When MnPd2Ga (L21, Fm-3m) is measured, the formation enthalpy is -218 kJ/mol. LDA gives MnPd2Ga (I4/mmm) an E_f of -0.36 eV/atom.

PET-OMat-S (machine-learned potential) predicts that MgLaNi₂Bi₂ (P-3m1, #164) has a minimum optical phonon frequency ω_min at the Γ point (imaginary modes negative) of 53.04 cm^-1.

HSE06 gives Ca₂Co₃Ag (R-3m, #166) (remark: doubtful) an average volume per atom of 19.0 Å³ per atom.

PET-OMat-S (machine-learned potential) predicts that HfV₃Mo₂Ge₄ (Amm2, #38) has a minimum optical phonon frequency ω_min at the Γ point (imaginary modes negative) of 84.41 cm^-1.